- Sr$_{2}$ZrPd$_{3}$Sb$_{4}$ (space group No. 115): AM05 heat of formation -0.78 eV per atom
- MgZn$_{3}$Te$_{4}$ (space group No. 215): DFT-PBEsol heat of formation -0.49 eV per atom
- SrOsFeSe$_{6}$ (space group No. 162): mBEEF (remark: not the ground state; doubtful: it includes the strain energy of another functional's geometry) heat of formation -0.35 eV per atom
- Be$_{8}$HfTa$_{3}$ (space group No. 69): PBEsol+SOC heat of formation -0.18 eV per atom
- Ca2N (space group R-3m): RPA@r2SCAN heat of formation -0.76 eV per atom
- Ti$_{2}$Nb$_{2}$CN (space group No. 156): DFT-PBEsol heat of formation -0.92 eV per atom
- Ta2MoO8 (space group Cmm2): WC (remark: doubtful: it includes the strain energy of another functional's geometry) heat of formation -2.55 eV per atom
- NbPtAl (space group No. 189): DFT-PBEsol heat of formation -0.62 eV per atom
- CsMg3CdBi3 (space group Pmm2): DFT (r2SCAN) heat of formation -0.43 eV per atom
- SbAlPAs (space group No. 8): MACE-MPA-0 (machine-learned potential) heat of formation -0.10 eV per atom
- Mo$_{5}$Sn (space group No. 65): DFT (r2SCAN) heat of formation 0.17 eV per atom
- RuWO4 (space group I41md): vdW-DF-cx (remark: doubtful: it includes the strain energy of another functional's geometry) heat of formation -1.73 eV per atom
- Ni$_{5}$Si (space group No. 65), spins ferromagnetic: LAK (remark: doubtful: it includes the strain energy of another functional's geometry) heat of formation -0.17 eV per atom
- Ca$_{5}$Au$_{4}$Cd (space group No. 123): SevenNet-0 (machine-learned potential) heat of formation -0.73 eV per atom
- SrCaMgGa$_{7}$ (space group No. 115): DFT (r2SCAN) heat of formation -0.45 eV per atom
- NbCr$_{3}$Al$_{2}$C$_{2}$ (space group No. 156): RPA@r2SCAN heat of formation -0.26 eV per atom